Simulation summary

At the HSE06 level, monoclinic Sc2TaC2 [C2/c] (biaxial ε_∥ = -3%, (001) plane) shows a calculated band gap of 0.00 eV. According to HSE06, Ta3Zn [Pm-3n] has a calculated band gap of 0.00 eV. At the r2SCAN+D3(BJ) level, rhombohedral LiH3N3C3Se3Cl [R3m] shows a calculated band gap of 1.22 eV. At the r²SCAN level, monoclinic Cu3Pd3In2SnSb [Pm] ((001) plane strained biaxially by +1.5%, remaining dimensions unchanged) shows a calculated band gap of 0.00 eV. According to DD-PBE0, tetragonal CHN [I4mm] (at a pressure of 2 GPa) has a calculated band gap of 10.26 eV. According to TASK, trigonal TiMnCrO6 [P312] (remark: not the ground state) has a calculated band gap of 0.00 eV. According to r²SCAN, orthorhombic Ti2CoAl3 [Cmmm] has a calculated band gap of 0.00 eV. According to HSEsol, tetragonal LuGa2Al2 [I4/mmm] has a calculated band gap of 0.00 eV. At the HISS level, triclinic C22H19NOSe [P1] (at a pressure of 2 GPa) shows a calculated band gap of 3.34 eV. At the rMS-RPBEl level, monoclinic Mg2MnCl6 [C2/m] (ferromagnetic configuration) shows a calculated band gap of 2.83 eV. At the HSE06+D3(BJ) level, triclinic Hf4ZrTiS2Se10 [P1] ((001) plane strained biaxially by +3%, remaining dimensions unchanged) shows a calculated band gap of 1.14 eV. At the r2SCAN+D3(BJ)-ATM level, γ-TiCu [P4/nmm] (strained +1.5% in shear between [001] and [100]) shows a calculated band gap of 0.00 eV. At the rSCAN level, cubic Sn3As4 [P-43m] (at a pressure of 2 GPa) shows a calculated band gap of 0.83 eV. According to r²SCAN, Co6Rh [C2/m] has a calculated band gap of 0.00 eV. According to HSE06, triclinic CoAg2Sb8 [P-1] has a calculated band gap of 0.00 eV. According to HSEsol, CdGeP2 chalcopyrite has a calculated band gap of 1.60 eV. In experiments on it, the band gap is 1.8 eV. According to evGW@r2SCAN, ZnTiO3 [Pnma] (on the lattice of CdTiO3) has a calculated band gap of 4.46 eV. As measured, unstrained ZnTiO3 (R-3) has a band gap of 3.06 eV. At the HSE06 level, tetragonal Re3FePdNi3 [P4mm] (cell parameters taken from Co3FePdNi3) shows a calculated band gap of 0.00 eV. At the LAK level, tetragonal CaLaIr4As4 [P4/mmm] shows a calculated band gap of 0.00 eV. According to B1WC, BaCa3Ge4O12 [Pm] has a calculated band gap of 2.84 eV. According to r2SCAN+D3(BJ), triclinic C18H4Cl4N4S4 [P-1] (at a pressure of 1 GPa) has a calculated band gap of 1.22 eV. According to LDA, cubic ordered SrTe0.75S0.25 [Pm-3m] (+1% [001] uniaxial strain) has a calculated band gap of 1.60 eV. According to r²SCAN, monoclinic MgV2O6 [C2/m] has a calculated band gap of 2.88 eV. According to vdW-DF-C09, orthorhombic FeCoNi2 [Pmm2] (strained +0.75% in shear between [001] and [100]) has a calculated band gap of 0.00 eV.